P–O bond cleavage by H2O in the PSG cluster model PO(OH)$_{2}$-OSi(OH)$_{3}$ in aqueous solution (3 additional explicit water molecules, pure water, associative mechanism) was studied in r²SCAN-D4/SMD//B3LYP-D4 (remark: this method missed its lab check), where its Gibbs energy of the reactant complex relative to the separated reactants (25 °C) equals -35.5 kJ/mol, its Gibbs energy of the first transition state relative to the separated reactants (P-O forms and H transfer, 25 °C) equals 97.8 kJ/mol, its Gibbs energy of the first intermediate relative to the separated reactants (adduct, 25 °C) equals 95.5 kJ/mol, its Gibbs energy of the second intermediate relative to the separated reactants (adduct, 25 °C) equals 70.3 kJ/mol, its Gibbs energy of the third transition state relative to the separated reactants (P-O breaks and H transfer, 25 °C) equals 93.5 kJ/mol and its Gibbs energy of the product complex relative to the separated reactants (25 °C) equals -16.4 kJ/mol.
the elementary step RhH(PF$_{3}$)$_{3}$* → RhH(PF$_{3}$)$_{2}$* + PF$_{3}$* on RhAl(110) with mixed Al/Rh termination was studied in harmonic transition-state theory on r²SCAN+rVV10//rev-vdW-DF2 (remark: the same calculation in rev-vdW-DF2 missed its lab check on barriers), where its log10 of the forward rate constant in s⁻¹ (200 °C) equals 3.4, its log10 of the forward rate constant in s⁻¹ (300 °C) equals 5.1, its log10 of the forward rate constant in s⁻¹ (400 °C) equals 6.3 and its log10 of the backward rate constant in s⁻¹ (300 °C, per site at unit coverages) equals -1.6.